MgBi2O4 [C2/m], (010) surface, 6.7 Å film
functional: r2SCAN
ionization potential (IP): 5.55 eV